Computed values

Cu3AlSe4 (I-42m), (213) surface / r2SCAN+rVV10 / surface energy: 0.7 J/m2
La4Ga6O15 (Ima2), (310) surface / r2SCAN / surface energy: 1.3 J/m2